DFT results

Within r²SCAN, the Ru-H pair (Ru on Mo's site and interstitial H) in Mo (Im-3m) (108-site supercell, 4.76 Å apart, sharing 1 host neighbour, H beside 4 Mo) is found to have a closest H-Mo contact of 1.83 Å.